Computed values

Crystal, Space group, Theory, Remark, Formation energy referenced to the C2/m phases of CdAsS2Br and CdSbS2Br [meV per atom]
AsBr2Cd2S4Sb, "Cm, #8", r2SCAN+rVV10+SOC, doubtful: the cell and its end members may not have kept one structure, 3.113